Computed values

1. gas-phase abstraction (η6-ethylbenzene)(η4-1,3-butadiene)ruthenium + O → Ru(cyclo[C(CHCH3)CHCHCHCHCH])(CH2CHCHCH2) + OH, PhEt: ethylbenzene: transition-state theory with Eckart tunneling on r2SCAN-D4//ωB97X-D3(BJ) (ωB97X-V for some structures) (remark: not checked against measurements; in ωB97M-V at 300 °C it's limited by collisions, so only an upper bound; overstated, as the saddle lies below the reactants; the pair may be trapped as a complex) log₁₀ of the second-order rate constant (cm³ molecule⁻¹ s⁻¹) in the infinite-pressure limit at 100 °C -9.2, log₁₀ of the second-order rate constant (cm³ molecule⁻¹ s⁻¹) in the infinite-pressure limit at 200 °C -9.2, log₁₀ of the second-order rate constant (cm³ molecule⁻¹ s⁻¹) in the infinite-pressure limit at 300 °C -9.2, log₁₀ of the second-order rate constant (cm³ molecule⁻¹ s⁻¹) in the infinite-pressure limit at 400 °C -9.1